Relaxed structures from a DFT study of Nb on Mo's site beside Cl on S's site in free-standing monolayer 2H-MoS2

They can include metastable forms and reference structures, such as a clean host or a free molecule. Learned potentials proposed many of the starting structures, and made any amorphous part.

A slab (ClMo35NbS71, charge -1, net moment 1 μB), relaxed in r2SCAN+rVV10:
108
Lattice="19.0338 0 0 -9.5169 16.4837 0 0 0 19" pbc="T T F"
S 3.196 1.836 7.871
S 6.354 1.83 7.873
S 9.518 1.829 7.869
S 12.681 1.83 7.875
S 15.837 1.836 7.873
S -0.001 1.891 7.925
S -1.595 4.591 7.879
S 1.595 4.59 7.878
S 4.766 4.578 7.876
S 7.934 4.58 7.87
S 11.101 4.58 7.871
S 14.269 4.578 7.878
S -3.174 7.328 7.871
S 0 7.324 7.873
S 3.175 7.329 7.87
S 6.347 7.328 7.87
S 9.518 7.33 7.871
S 12.688 7.328 7.872
S -4.756 10.073 7.869
S -1.584 10.073 7.869
S 1.585 10.073 7.868
S 4.756 10.074 7.869
S 7.931 10.078 7.872
S 11.103 10.077 7.872
S -6.339 12.817 7.874
S -3.169 12.818 7.868
S 0 12.818 7.867
S 3.169 12.819 7.869
S 6.339 12.818 7.874
S 9.517 12.827 7.884
S -7.912 15.558 7.868
S -4.749 15.567 7.875
S -1.581 15.564 7.868
S 1.583 15.564 7.869
S 4.75 15.567 7.877
S 7.912 15.557 7.869
Mo 3.194 0.005 9.437
Mo 15.84 0.005 9.439
Mo 4.775 2.742 9.435
Mo 7.938 2.747 9.426
Mo 11.097 2.747 9.427
Mo 14.26 2.742 9.437
Mo 1.669 2.766 9.431
Mo 17.365 2.766 9.431
Mo 0.001 5.502 9.433
Mo 3.183 5.504 9.431
Mo 6.35 5.497 9.426
Mo 9.517 5.498 9.426
Mo 12.684 5.497 9.428
Mo 15.852 5.504 9.432
Mo -4.76 8.245 9.425
Mo -1.583 8.246 9.426
Mo 1.584 8.246 9.426
Mo 4.76 8.245 9.424
Mo 7.931 8.246 9.425
Mo 11.103 8.246 9.426
Mo -6.339 10.986 9.427
Mo -3.169 10.989 9.425
Mo 0 10.989 9.424
Mo 3.169 10.989 9.425
Mo 6.34 10.986 9.427
Mo 9.517 10.99 9.43
Mo -7.917 13.725 9.437
Mo -4.748 13.732 9.427
Mo -1.583 13.733 9.424
Mo 1.584 13.733 9.424
Mo 4.749 13.732 9.428
Mo 7.918 13.725 9.438
Mo -3.16 16.479 9.427
Mo 0 16.48 9.425
Mo 3.16 16.479 9.429
Nb 9.517 16.467 9.456
S 3.21 1.824 11.003
S 6.361 1.827 10.984
S 9.517 1.828 10.982
S 12.673 1.827 10.986
S 15.824 1.823 11.005
S -1.606 4.599 10.983
S 1.608 4.599 10.982
S 4.771 4.583 10.983
S 7.935 4.58 10.981
S 11.099 4.58 10.982
S 14.264 4.583 10.985
S -3.175 7.337 10.982
S 0.001 7.331 10.983
S 3.176 7.336 10.981
S 6.346 7.329 10.98
S 9.517 7.329 10.98
S 12.688 7.33 10.981
S -4.754 10.073 10.981
S -1.584 10.075 10.981
S 1.585 10.075 10.981
S 4.755 10.073 10.981
S 7.929 10.075 10.982
S 11.105 10.075 10.982
S -6.33 12.811 10.986
S -3.165 12.817 10.982
S 0 12.818 10.98
S 3.166 12.817 10.982
S 6.331 12.81 10.987
S 9.517 12.818 10.985
S -7.886 15.543 11.016
S 7.888 15.542 11.017
S -4.74 15.562 10.984
S -1.58 15.562 10.982
S 1.58 15.562 10.983
S 4.741 15.562 10.986
Cl 0.002 1.865 11.133

A slab (ClMo35NbS71, charge -1, net moment 1 μB), relaxed in HSE06:
108
Lattice="18.902 0 0 -9.451 16.3696 0 0 0 19" pbc="T T F"
S 3.183 1.82 7.877
S 6.312 1.815 7.881
S 9.451 1.815 7.876
S 12.59 1.815 7.881
S 15.718 1.819 7.877
S 0 1.885 7.938
S 4.732 4.545 7.884
S 7.878 4.547 7.877
S 11.023 4.547 7.877
S 14.169 4.545 7.884
S -1.581 4.561 7.891
S 1.582 4.56 7.892
S -3.152 7.279 7.877
S 0 7.274 7.881
S 3.152 7.278 7.877
S 6.302 7.276 7.877
S 9.451 7.278 7.876
S 12.6 7.276 7.877
S -4.724 10.004 7.875
S -1.574 10.002 7.875
S 1.574 10.002 7.875
S 4.723 10.004 7.875
S 7.876 10.008 7.878
S 11.026 10.008 7.878
S -6.296 12.729 7.881
S -3.147 12.729 7.875
S 0 12.727 7.874
S 3.147 12.729 7.875
S 6.296 12.729 7.881
S 9.451 12.739 7.892
S -7.857 15.452 7.879
S -4.716 15.458 7.884
S -1.571 15.454 7.875
S 1.571 15.454 7.875
S 4.716 15.458 7.885
S 7.857 15.452 7.879
Mo 3.177 0.005 9.441
Mo 15.726 0.005 9.441
Mo 1.677 2.738 9.436
Mo 4.747 2.721 9.437
Mo 7.884 2.727 9.425
Mo 11.018 2.727 9.425
Mo 14.155 2.721 9.437
Mo 17.224 2.738 9.435
Mo 0 5.471 9.437
Mo 3.163 5.469 9.43
Mo 6.308 5.458 9.425
Mo 9.451 5.458 9.423
Mo 12.594 5.458 9.425
Mo 15.739 5.469 9.43
Mo -4.727 8.189 9.423
Mo -1.574 8.189 9.426
Mo 1.574 8.189 9.426
Mo 4.727 8.189 9.423
Mo 7.876 8.187 9.423
Mo 11.026 8.187 9.423
Mo -6.295 10.91 9.425
Mo -3.147 10.912 9.423
Mo 0 10.912 9.423
Mo 3.147 10.912 9.423
Mo 6.295 10.91 9.425
Mo 9.451 10.913 9.428
Mo -7.861 13.629 9.438
Mo -4.716 13.635 9.427
Mo -1.572 13.636 9.423
Mo 1.572 13.636 9.423
Mo 4.716 13.635 9.427
Mo 7.862 13.629 9.438
Mo -3.135 16.363 9.428
Mo 0 16.364 9.424
Mo 3.135 16.363 9.428
Nb 9.451 16.357 9.46
S 3.202 1.805 11.006
S 6.322 1.813 10.977
S 9.451 1.813 10.973
S 12.58 1.812 10.977
S 15.701 1.805 11.006
S 7.881 4.548 10.972
S 11.021 4.548 10.972
S -1.601 4.57 10.975
S 1.601 4.571 10.975
S 4.739 4.552 10.975
S 14.163 4.552 10.975
S -3.156 7.286 10.973
S 0 7.286 10.978
S 3.156 7.286 10.973
S 6.303 7.279 10.97
S 9.451 7.278 10.97
S 12.599 7.279 10.97
S -4.722 10.003 10.971
S -1.574 10.005 10.972
S 1.574 10.006 10.972
S 4.722 10.003 10.971
S 7.874 10.004 10.972
S 11.028 10.004 10.972
S -6.287 12.72 10.978
S -3.143 12.726 10.973
S 0 12.727 10.971
S 3.143 12.726 10.973
S 6.287 12.72 10.978
S 9.451 12.728 10.976
S -7.829 15.434 11.011
S 7.83 15.433 11.011
S -4.704 15.451 10.978
S -1.567 15.452 10.974
S 1.567 15.452 10.974
S 4.704 15.451 10.978
Cl 0.002 1.864 11.126

A slab (ClMo35NbS71, charge -2), relaxed in r2SCAN+rVV10:
108
Lattice="19.0338 0 0 -9.5169 16.4837 0 0 0 19" pbc="T T F"
S 3.193 1.821 7.72
S 6.359 1.822 7.749
S 4.771 4.584 7.737
S 1.601 4.651 7.683
S 3.18 7.355 7.736
S -0.023 1.849 7.822
S 9.521 1.827 7.769
S 12.692 1.827 7.788
S 15.885 1.842 7.846
S -1.593 4.535 7.817
S 7.944 4.577 7.758
S 11.115 4.575 7.782
S 14.287 4.57 7.802
S -3.166 7.304 7.793
S -0.01 7.338 7.756
S 6.353 7.334 7.753
S 9.526 7.327 7.772
S 12.698 7.321 7.788
S -4.754 10.068 7.784
S -1.591 10.08 7.77
S 1.582 10.088 7.756
S 4.759 10.085 7.76
S 7.936 10.081 7.775
S 11.107 10.076 7.785
S -6.346 12.82 7.792
S -3.176 12.821 7.776
S -0.003 12.824 7.767
S 3.171 12.829 7.771
S 6.341 12.823 7.783
S 9.518 12.828 7.801
S -7.941 15.559 7.803
S -4.763 15.564 7.775
S -1.584 15.563 7.766
S 1.586 15.568 7.774
S 4.76 15.574 7.795
S 7.92 15.567 7.818
Mo 1.62 2.844 9.178
Mo 3.178 0.004 9.333
Mo 6.35 -0.001 9.318
Mo 4.767 2.741 9.283
Mo 7.93 2.746 9.315
Mo 11.096 2.739 9.334
Mo 0.038 5.501 9.298
Mo 3.176 5.52 9.278
Mo 6.351 5.496 9.299
Mo 9.519 5.493 9.324
Mo 12.695 5.49 9.345
Mo -4.75 8.238 9.34
Mo 4.76 8.25 9.305
Mo 7.932 8.243 9.32
Mo 11.106 8.242 9.335
Mo -1.579 8.255 9.327
Mo 1.587 8.254 9.302
Mo -6.338 10.983 9.34
Mo -3.167 10.993 9.333
Mo -0.001 10.994 9.321
Mo 3.169 10.992 9.317
Mo 6.337 10.984 9.327
Mo 9.517 10.987 9.341
Mo -4.75 13.739 9.337
Mo -1.587 13.735 9.326
Mo 1.58 13.736 9.326
Mo 4.747 13.731 9.339
Mo -0.003 16.48 9.325
Mo 3.16 16.476 9.342
Nb 19.028 -0.001 9.432
Mo 14.252 2.748 9.362
Mo 17.458 2.724 9.428
Mo 15.865 5.483 9.364
Mo 7.914 13.715 9.357
Mo 11.109 13.722 9.362
Mo 6.319 16.479 9.377
S 3.114 1.877 10.816
S 1.604 4.571 10.84
S 4.752 4.577 10.832
S 6.331 1.836 10.866
S 9.503 1.828 10.881
S 12.662 1.821 10.904
S 15.816 1.827 10.931
S -1.551 4.614 10.912
S 7.922 4.579 10.867
S 11.094 4.575 10.887
S 14.271 4.58 10.914
S -3.157 7.332 10.894
S 0.018 7.323 10.861
S 3.172 7.33 10.855
S 6.339 7.32 10.862
S 9.512 7.323 10.88
S 12.691 7.328 10.893
S -4.748 10.07 10.892
S -1.577 10.08 10.885
S 1.586 10.07 10.869
S 4.749 10.066 10.872
S 7.924 10.065 10.883
S 11.106 10.07 10.893
S -6.326 12.81 10.9
S -3.165 12.823 10.891
S -0.003 12.819 10.881
S 3.159 12.812 10.883
S 6.322 12.796 10.897
S 9.514 12.807 10.907
S -7.87 15.539 10.947
S -4.749 15.581 10.882
S -1.59 15.569 10.879
S 1.57 15.561 10.887
S 4.728 15.553 10.91
S 7.865 15.507 10.952
Cl -0.239 1.706 11.317

A slab (ClMo35NbS71, charge -2, net moment 2 μB), relaxed in r2SCAN+rVV10:
108
Lattice="19.0338 0 0 -9.5169 16.4837 0 0 0 19" pbc="T T F"
S 3.199 1.816 7.713
S 6.358 1.821 7.721
S 9.517 1.824 7.724
S 12.676 1.82 7.722
S 15.834 1.815 7.714
S -1.596 4.611 7.694
S 1.595 4.61 7.694
S 4.761 4.578 7.719
S 7.933 4.576 7.721
S 11.101 4.576 7.722
S 14.273 4.578 7.72
S -3.174 7.341 7.715
S 0 7.338 7.717
S 3.174 7.341 7.715
S 6.346 7.33 7.723
S 9.517 7.329 7.727
S 12.689 7.33 7.724
S -4.756 10.079 7.728
S -1.585 10.082 7.723
S 1.585 10.082 7.723
S 4.756 10.079 7.728
S 7.931 10.081 7.736
S 11.103 10.08 7.736
S -6.343 12.823 7.745
S -3.17 12.821 7.732
S 0 12.821 7.727
S 3.171 12.821 7.732
S 6.343 12.823 7.745
S -4.757 15.562 7.741
S -1.583 15.561 7.727
S 1.584 15.561 7.728
S 4.757 15.562 7.742
S -0.001 1.86 7.784
S 9.517 12.83 7.759
S -7.933 15.567 7.771
S 7.933 15.567 7.772
Mo 1.647 2.789 9.224
Mo 17.386 2.79 9.225
Mo 4.776 2.739 9.27
Mo 7.935 2.742 9.278
Mo 11.099 2.742 9.278
Mo 14.257 2.739 9.271
Mo -3.173 5.512 9.266
Mo 0 5.505 9.268
Mo 3.174 5.511 9.266
Mo 6.347 5.495 9.273
Mo 9.517 5.493 9.277
Mo 12.687 5.495 9.274
Mo -4.756 8.245 9.278
Mo 4.756 8.245 9.278
Mo 7.93 8.242 9.282
Mo 11.104 8.242 9.282
Mo -1.585 8.252 9.275
Mo 1.585 8.252 9.274
Mo -6.337 10.985 9.291
Mo -3.167 10.99 9.285
Mo 0 10.991 9.282
Mo 3.167 10.99 9.285
Mo 6.337 10.985 9.291
Mo 9.517 10.988 9.297
Mo -7.918 13.72 9.317
Mo -4.745 13.732 9.296
Mo -1.582 13.733 9.286
Mo 1.582 13.733 9.286
Mo 4.746 13.731 9.297
Mo 7.918 13.72 9.317
Mo -6.323 16.48 9.312
Mo -3.16 16.477 9.286
Mo 0 16.478 9.283
Mo 3.16 16.477 9.287
Mo 6.323 16.48 9.313
Nb 0 0.007 9.395
S 3.176 1.845 10.831
S 6.351 1.83 10.837
S 9.517 1.828 10.836
S 12.682 1.83 10.838
S 15.858 1.845 10.832
S -1.585 4.586 10.822
S 1.586 4.586 10.821
S 4.756 4.579 10.819
S 7.93 4.578 10.831
S 11.104 4.578 10.831
S 14.278 4.579 10.82
S -3.168 7.33 10.831
S 0 7.328 10.825
S 3.168 7.33 10.831
S 6.341 7.322 10.832
S 9.517 7.323 10.834
S 12.692 7.322 10.833
S -4.75 10.068 10.84
S -1.582 10.073 10.838
S 1.582 10.073 10.838
S 4.75 10.068 10.84
S 7.926 10.067 10.844
S 11.108 10.067 10.844
S -3.161 12.815 10.847
S 0 12.817 10.842
S 3.161 12.815 10.847
S -1.58 15.564 10.842
S 1.579 15.564 10.842
S -6.324 12.804 10.856
S 6.324 12.804 10.857
S 9.517 12.81 10.863
S -7.868 15.526 10.906
S 7.87 15.525 10.907
S -4.735 15.564 10.854
S 4.735 15.564 10.854
Cl 0.001 1.696 11.306

A slab (ClMo35NbS71, charge -2), relaxed in r2SCAN+rVV10:
108
Lattice="19.0338 0 0 -9.5169 16.4837 0 0 0 19" pbc="T T F"
S 3.185 1.836 7.894
S 6.348 1.83 7.889
S 9.517 1.828 7.883
S 12.686 1.83 7.889
S 15.849 1.836 7.894
S 0 1.881 7.938
S -1.594 4.583 7.897
S 1.594 4.583 7.897
S 4.763 4.575 7.894
S 7.933 4.578 7.886
S 11.101 4.578 7.886
S 14.271 4.575 7.894
S -3.175 7.324 7.889
S 0 7.32 7.89
S 3.175 7.324 7.889
S 6.346 7.324 7.885
S 9.517 7.326 7.884
S 12.688 7.324 7.885
S -4.757 10.07 7.883
S -1.585 10.071 7.884
S 1.585 10.071 7.884
S 4.757 10.07 7.883
S 7.932 10.075 7.885
S 11.102 10.075 7.885
S -6.338 12.815 7.887
S -3.171 12.818 7.881
S 0 12.817 7.881
S 3.171 12.818 7.881
S 6.339 12.815 7.887
S 9.517 12.822 7.896
S -7.911 15.551 7.878
S -4.753 15.567 7.889
S -1.583 15.565 7.882
S 1.583 15.565 7.882
S 4.753 15.567 7.889
S 7.911 15.551 7.878
Mo 3.189 0.003 9.449
Mo 15.845 0.003 9.449
Mo 4.767 2.74 9.449
Mo 7.939 2.745 9.438
Mo 11.095 2.745 9.438
Mo 14.267 2.74 9.449
Mo 0 5.498 9.448
Mo 3.18 5.496 9.448
Mo 6.349 5.495 9.44
Mo 9.517 5.495 9.437
Mo 12.685 5.495 9.44
Mo 15.854 5.496 9.448
Mo -1.58 8.243 9.438
Mo 1.58 8.243 9.438
Mo 4.764 8.242 9.437
Mo 7.93 8.244 9.437
Mo 11.104 8.244 9.437
Mo 14.269 8.242 9.437
Mo -6.341 10.982 9.437
Mo -3.171 10.989 9.435
Mo 0 10.988 9.434
Mo 3.171 10.989 9.435
Mo 6.341 10.983 9.437
Mo 9.517 10.987 9.44
Mo -7.921 13.721 9.448
Mo -4.748 13.733 9.438
Mo -1.587 13.733 9.434
Mo 1.587 13.733 9.434
Mo 4.748 13.733 9.438
Mo 7.922 13.721 9.448
Mo -3.164 16.477 9.439
Mo 0 16.481 9.435
Mo 3.164 16.478 9.438
Mo 1.653 2.77 9.452
Mo 17.381 2.77 9.452
Nb 9.517 16.454 9.462
S 3.202 1.824 11.009
S 6.358 1.826 10.994
S 9.517 1.826 10.991
S 12.676 1.826 10.994
S 15.832 1.824 11.009
S -1.603 4.6 10.999
S 1.603 4.6 10.999
S 4.771 4.579 10.996
S 7.936 4.578 10.99
S 11.098 4.578 10.99
S 14.263 4.579 10.996
S -3.177 7.336 10.991
S 0 7.329 10.994
S 3.177 7.336 10.991
S 6.347 7.327 10.99
S 9.517 7.327 10.989
S 12.687 7.327 10.99
S -4.756 10.071 10.989
S -1.585 10.075 10.988
S 1.585 10.075 10.988
S 4.756 10.071 10.989
S 7.93 10.072 10.99
S 11.104 10.072 10.99
S -6.33 12.808 10.994
S -3.167 12.816 10.99
S 0 12.817 10.986
S 3.167 12.816 10.99
S 6.33 12.808 10.993
S 9.517 12.812 10.994
S -7.889 15.537 11.025
S 7.889 15.537 11.025
S -4.744 15.561 10.994
S -1.58 15.562 10.989
S 1.58 15.562 10.989
S 4.744 15.561 10.994
Cl 0 1.865 11.122

A slab (ClMo35NbS71, charge -2), relaxed in HSE06:
108
Lattice="18.902 0 0 -9.451 16.3696 0 0 0 19" pbc="T T F"
S 3.203 1.811 7.878
S 6.317 1.808 7.905
S 9.451 1.809 7.9
S 12.585 1.809 7.906
S 15.7 1.811 7.881
S 4.734 4.537 7.912
S 7.879 4.542 7.903
S 11.024 4.542 7.904
S 14.168 4.537 7.913
S -1.572 4.564 7.928
S 1.571 4.565 7.927
S -3.154 7.276 7.903
S 0 7.286 7.901
S 3.154 7.276 7.903
S 6.302 7.273 7.902
S 9.451 7.276 7.902
S 12.6 7.273 7.903
S -4.725 10.004 7.899
S -1.575 10.005 7.9
S 1.575 10.005 7.9
S 4.725 10.004 7.899
S 7.877 10.009 7.902
S 11.025 10.009 7.902
S -6.296 12.733 7.904
S -3.147 12.729 7.897
S 0 12.728 7.896
S 3.148 12.73 7.898
S 6.296 12.733 7.904
S 9.451 12.744 7.916
S -7.859 15.46 7.901
S -4.713 15.457 7.907
S -1.568 15.451 7.898
S 1.569 15.452 7.898
S 4.714 15.457 7.908
S 7.859 15.46 7.902
S 0 1.922 7.988
Mo 6.307 5.453 9.449
Mo 9.451 5.455 9.448
Mo -1.569 8.194 9.449
Mo 1.569 8.193 9.449
Mo 4.731 8.189 9.446
Mo 7.875 8.188 9.446
Mo 11.027 8.188 9.447
Mo 14.171 8.189 9.446
Mo -6.297 10.913 9.447
Mo -3.149 10.915 9.445
Mo 0 10.916 9.445
Mo 3.15 10.915 9.445
Mo 6.297 10.913 9.447
Mo -4.714 13.636 9.449
Mo -1.572 13.635 9.445
Mo 1.573 13.635 9.446
Mo 4.714 13.636 9.45
Mo 0 16.36 9.448
Nb 0 -0.002 9.477
Mo 3.182 0.012 9.461
Mo 15.721 0.012 9.463
Mo 1.743 2.73 9.46
Mo 4.747 2.696 9.461
Mo 7.888 2.719 9.45
Mo 11.014 2.719 9.451
Mo 14.156 2.697 9.463
Mo 17.161 2.731 9.462
Mo -0.001 5.497 9.462
Mo 3.162 5.465 9.455
Mo 12.595 5.454 9.45
Mo 15.74 5.465 9.456
Mo 9.451 10.916 9.45
Mo -7.862 13.635 9.46
Mo 7.863 13.635 9.46
Mo -3.131 16.359 9.451
Mo 3.132 16.359 9.452
S 6.327 1.804 11.003
S 9.451 1.807 10.998
S 12.575 1.805 11.004
S 4.741 4.541 10.995
S 7.88 4.544 10.994
S 11.021 4.544 10.995
S 14.161 4.542 10.997
S -1.595 4.578 10.993
S 1.595 4.577 10.991
S -3.157 7.287 10.995
S 0 7.301 11.006
S 3.157 7.287 10.994
S 6.302 7.276 10.991
S 9.451 7.277 10.992
S 12.6 7.276 10.992
S -4.724 10.004 10.993
S -1.575 10.01 10.993
S 1.575 10.009 10.993
S 4.724 10.004 10.992
S 7.875 10.006 10.993
S 11.027 10.006 10.993
S -6.287 12.725 10.999
S -3.144 12.727 10.995
S 0 12.727 10.994
S 3.145 12.727 10.995
S 6.288 12.725 11
S 9.451 12.733 10.997
S -7.833 15.443 11.03
S -4.704 15.45 10.999
S -1.566 15.448 10.998
S 1.566 15.448 10.998
S 4.704 15.45 11
S 7.835 15.442 11.031
S 3.219 1.79 11.053
S 15.684 1.791 11.054
Cl 0 1.898 11.122

A slab (ClMo35NbS71), relaxed in HSE06:
108
Lattice="18.902 0 0 -9.451 16.3696 0 0 0 19" pbc="T T F"
S 3.148 1.834 7.921
S 6.301 1.823 7.902
S 9.451 1.821 7.897
S 12.601 1.823 7.902
S 15.754 1.834 7.921
S 0 1.857 7.94
S -1.588 4.54 7.917
S 1.588 4.54 7.917
S 4.727 4.551 7.908
S 7.876 4.551 7.899
S 11.026 4.55 7.899
S 14.175 4.551 7.908
S -3.151 7.275 7.901
S 0 7.265 7.905
S 3.151 7.275 7.901
S 6.302 7.277 7.898
S 9.451 7.278 7.897
S 12.6 7.277 7.898
S -4.723 10.001 7.895
S -1.574 9.999 7.896
S 1.574 9.999 7.895
S 4.723 10.001 7.895
S 7.875 10.004 7.898
S 11.027 10.004 7.898
S -6.295 12.725 7.899
S -3.149 12.73 7.895
S 0 12.729 7.893
S 3.149 12.73 7.895
S 6.295 12.725 7.899
S 9.451 12.732 7.908
S -7.853 15.441 7.89
S 7.853 15.441 7.89
S -4.721 15.463 7.903
S -1.574 15.46 7.895
S 1.574 15.46 7.895
S 4.721 15.463 7.903
Mo 6.309 0 9.447
Mo 9.451 -0.001 9.443
Mo 12.593 0 9.447
Mo 7.879 2.731 9.446
Mo 11.023 2.731 9.446
Mo 6.305 5.461 9.45
Mo 9.451 5.459 9.446
Mo 12.597 5.461 9.45
Mo -4.726 8.186 9.446
Mo -1.576 8.184 9.448
Mo 1.576 8.184 9.448
Mo 4.726 8.186 9.446
Mo 7.876 8.186 9.445
Mo 11.026 8.186 9.445
Mo -6.294 10.907 9.445
Mo -3.147 10.911 9.443
Mo 0 10.91 9.442
Mo 3.147 10.911 9.443
Mo 6.295 10.907 9.445
Mo 9.451 10.909 9.448
Mo -4.72 13.638 9.446
Mo -1.573 13.639 9.442
Mo 1.573 13.639 9.442
Mo 4.72 13.638 9.446
Mo 3.166 0.007 9.457
Mo 15.736 0.007 9.457
Mo 4.735 2.734 9.459
Mo 14.168 2.734 9.459
Mo 1.602 2.753 9.478
Mo 17.3 2.753 9.478
Mo -3.156 5.467 9.46
Mo 0 5.45 9.46
Mo 3.157 5.467 9.46
Mo -7.863 13.623 9.455
Mo 7.864 13.624 9.455
Nb 9.451 16.343 9.467
S 3.177 1.819 11.008
S 6.314 1.818 10.997
S 9.451 1.818 10.992
S 12.588 1.818 10.997
S 15.725 1.819 11.008
S 7.88 4.55 10.995
S 11.022 4.55 10.995
S -1.59 4.573 11.014
S 1.59 4.573 11.014
S 4.737 4.557 11.004
S 14.165 4.557 11.004
S -3.154 7.288 11
S 0 7.278 10.998
S 3.155 7.288 11
S 6.303 7.28 10.995
S 9.451 7.278 10.993
S 12.599 7.28 10.995
S -4.721 10.003 10.993
S -1.573 10.004 10.992
S 1.573 10.004 10.992
S 4.721 10.003 10.993
S 7.874 10.002 10.993
S 11.028 10.002 10.993
S -6.288 12.718 10.997
S -3.145 12.729 10.992
S 0 12.729 10.99
S 3.145 12.729 10.992
S 6.288 12.718 10.997
S 9.451 12.724 10.996
S -7.831 15.428 11.027
S 7.831 15.428 11.028
S -4.711 15.457 10.997
S -1.57 15.457 10.992
S 1.57 15.457 10.992
S 4.711 15.457 10.997
Cl 0 1.852 11.11

A slab (ClMo35NbS71, charge -1, net moment 1 μB), relaxed in HSE06:
108
Lattice="18.902 0 0 -9.451 16.3696 0 0 0 19" pbc="T T F"
S 3.184 1.82 7.877
S 6.313 1.815 7.882
S 9.451 1.814 7.877
S 12.589 1.815 7.882
S 15.718 1.82 7.876
S 0 1.886 7.935
S 4.733 4.545 7.886
S 7.879 4.547 7.878
S 11.023 4.547 7.878
S 14.169 4.545 7.885
S -1.582 4.561 7.892
S 1.582 4.561 7.892
S -3.152 7.278 7.878
S 0 7.275 7.882
S 3.152 7.278 7.878
S 6.302 7.276 7.878
S 9.451 7.278 7.877
S 12.6 7.276 7.878
S -4.723 10.004 7.876
S -1.574 10.002 7.876
S 1.574 10.002 7.876
S 4.723 10.004 7.876
S 7.876 10.007 7.879
S 11.026 10.007 7.879
S -6.295 12.729 7.881
S -3.147 12.729 7.876
S 0 12.727 7.875
S 3.147 12.729 7.876
S 6.295 12.729 7.881
S 9.451 12.739 7.893
S -7.857 15.452 7.879
S -4.715 15.457 7.885
S -1.571 15.454 7.876
S 1.571 15.454 7.876
S 4.716 15.457 7.885
S 7.857 15.452 7.879
Mo 3.176 0.005 9.441
Mo 15.726 0.005 9.44
Mo 1.678 2.737 9.435
Mo 4.747 2.72 9.438
Mo 7.884 2.726 9.426
Mo 11.018 2.726 9.426
Mo 14.155 2.72 9.437
Mo 17.225 2.738 9.434
Mo 0 5.471 9.437
Mo 3.163 5.469 9.431
Mo 6.308 5.458 9.427
Mo 9.451 5.458 9.425
Mo 12.594 5.458 9.427
Mo 15.739 5.469 9.431
Mo -4.727 8.189 9.424
Mo -1.574 8.189 9.427
Mo 1.574 8.189 9.427
Mo 4.727 8.188 9.424
Mo 7.876 8.187 9.425
Mo 11.026 8.187 9.424
Mo -6.295 10.91 9.426
Mo -3.147 10.912 9.424
Mo 0 10.912 9.424
Mo 3.147 10.912 9.424
Mo 6.295 10.91 9.426
Mo 9.451 10.913 9.429
Mo -7.861 13.629 9.438
Mo -4.716 13.634 9.428
Mo -1.572 13.636 9.424
Mo 1.572 13.636 9.424
Mo 4.716 13.634 9.428
Mo 7.861 13.629 9.438
Mo -3.135 16.363 9.429
Mo 0 16.363 9.425
Mo 3.135 16.363 9.428
Nb 9.451 16.357 9.459
S 3.201 1.805 11.006
S 6.322 1.812 10.978
S 9.451 1.813 10.974
S 12.58 1.812 10.978
S 15.701 1.805 11.006
S 7.881 4.548 10.973
S 11.021 4.548 10.973
S -1.6 4.569 10.975
S 1.6 4.569 10.975
S 4.739 4.552 10.976
S 14.163 4.552 10.976
S -3.156 7.286 10.974
S 0 7.285 10.979
S 3.156 7.286 10.975
S 6.303 7.278 10.971
S 9.451 7.278 10.971
S 12.599 7.278 10.971
S -4.722 10.003 10.973
S -1.574 10.005 10.973
S 1.574 10.005 10.973
S 4.722 10.003 10.973
S 7.874 10.004 10.973
S 11.028 10.004 10.973
S -6.287 12.72 10.979
S -3.143 12.726 10.974
S 0 12.727 10.972
S 3.143 12.726 10.974
S 6.287 12.721 10.979
S 9.451 12.729 10.976
S -7.83 15.434 11.011
S 7.83 15.434 11.011
S -4.705 15.451 10.978
S -1.568 15.452 10.975
S 1.568 15.452 10.975
S 4.705 15.451 10.978
Cl 0 1.863 11.125
